First-principles data

Formula, Case, Theory, Remark, Result
one Cl atom on free-standing graphene with a divacancy whose 4 rim atoms each carry one H, at the saddle point for passage through the sheet, r2SCAN+rVV10, -, harmonic wavenumber of the guest with the sheet held still (highest mode) 457 cm-1; harmonic wavenumber of the guest with the sheet held still (2nd highest mode) 329 cm-1; harmonic wavenumber of the guest with the sheet held still (3rd highest mode) 112 cm-1
perovskite BaTiO3 with 1 In for Ti and 1 F for O in 8 formula units, "lowest arrangement found, stress-free, space group P1, pseudocubic axes a ≤ b ≤ c, single domain at 0 K and fixed strain", DFT (PBEsol), "the same calculation in r2SCAN+rVV10 missed its lab check; the cell is polar, so this may be a frozen ferroelectric's response", lowest principal static permittivity 28.3; middle principal static permittivity 38.2; highest principal static permittivity 50.8